When the etch step (*O)3TiF + HCl(g) → (*O)2TiClF···*OH (HCl adding across the Ti-O back bond; Ti in place of the reacting Si atom) on α-cristobalite SiO2(101) with 4.9 single silanols per nm² (1.63 nm² cell) is calculated with HSE06-D3(BJ)//r²SCAN+rVV10, the calculated gap between the highest occupied and lowest unoccupied levels of the thin slab before reaction, including surface states is 6.39 eV, the vacuum-aligned HOMO level of the starting slab is -9.16 eV, the E$_{LUMO}$ − E$_{vac}$ of the slab before reaction is -2.77 eV, the calculated E$_{gap}$ (thin slab, incl. surface states, TS) is 5.28 eV and the calculated electronic gap of the thin slab model with surface-bound products, counting surface states is 5.46 eV. We ran HSE06-D3(BJ)//r²SCAN+rVV10 on the etch step (*Si)2(*SiH)SiF + HF(g) + H2O(g) → (*Si)(*SiH)SiF2 + *SiH + H2O(g) (HF breaking the Si-Si back bond, with H2O as the proton's relay; biaxially strained by -2%) on hydrogen-passivated Si(100)-2×1 surface with one hydrogen atom on each dimer atom (cell area 1.14 nm²) (remark: its k-points omit Γ, so the gap may be too wide; the saddle covers only a later part of the step) and found that its calculated E$_{gap}$ (thin slab, incl. surface states, TS) is 1.84 eV.